With r2SCAN, we obtain for the (10-10) face of NiPdSi in P-62m (5.3 Å thick) an average DOS within approximately ±0.2 eV of the Fermi level of 0.376 states/eV per atom. With MACE-MPA-0 (machine-learned potential), we obtain for NbTaLi2O6 in Amm2 a bulk modulus K of 64 GPa. With PBE, we obtain for Pb substituting for In (site 1 of 2) in In2GaSb3 in P3m1 (1 in 8) an average DOS within approximately ±0.4 eV of the Fermi level of 0.131 states/eV per atom. Calculations on TiHfSe4 in P-3m1 with r2SCAN+D3(BJ) yield an average DOS within approximately ±0.4 eV of the Fermi level of 0.179 states/eV per atom. Calculations on the Ti_In defect in InScN2 in R-3m (biaxial ε∥ = +1.6% in (0001) ({111} in cubic indices), 1/7 substitution) with PBE0 yield a calculated largest energy gap near the Fermi level of 2.271 eV and a calculated energy of the lowest unoccupied state relative to the highest occupied state of 0.000 eV. With PBE+D3(BJ), we obtain for the Na_Mg defect in ZnCd2MgSe4 in I-4 (1/4 substitution) (remark: doubtful: it includes the strain energy of another functional's geometry) a substitution energy of 1.89 eV. Calculations on a sheet of BiSb3Se3Te3 in Cm (2 layers) with HSE06 (remark: doubtful) yield an IP of 5.51 eV. With PBE, we obtain for body-centered cubic tantalum a bulk modulus K of 196 GPa. In the lab, it shows a bulk modulus of 193 GPa. Calculations on CrPSe4 in C2/m with rev-vdW-DF2 yield a total magnetic moment per atom of 0.50 μB/atom. Calculations on the (100) surface of Y2AlSi2 in Immm (6.1 Å film) with PW91 (remark: doubtful: it includes the strain energy of another functional's geometry) yield an E_surf of 1.39 J/m². With PBEsol, we obtain for Zr2Hf2CN3 in R3m an E_f of -1.70 eV per atom. With HSE03, we obtain for the (001) face of PdHfSi in Pnma (11.4 Å thick) (remark: doubtful: the step to a band edge, which was taken from another method's bands, may not hold here) an electron work function of 3.96 eV.